DFT results

With DD-PBE0 on HSE06 geometries, we obtain for La on Hf's site next to a vacancy of O in HfZrO4 (Pc) (polar orthorhombic phase, Hf and Zr in alternate (001) planes, charge -2, spin 1/2, on the O site with 2 Hf and 1 Zr at a mean 2.11 Å, about C1 symmetry, nucleus: Zr with 7 O at 2.04 to 2.33 Å, 6.19 Å from the atom with the most spin) (remark: hardly checked against measurements for such a metal; the orbital term is left out, and may be large; the isotropic part lacks core polarization) an axial ⁹¹Zr hyperfine coupling b (A∥ = a + 2b) of -3.30 MHz. With RPBE on rescaled r2SCAN geometries, we obtain for an interstitial nitrogen atom in titanium boride (TiB₂) (P6/mmm) (alternative low-energy site, N coordinated by 2 B, 1.10 Å from the nearest ideal B position) (remark: not checked against measurements) a relative energy (above r2SCAN's most stable site, which has N next to 2 B, host B displaced off the lattice sites; without zero-point energy) of 0.07 eV.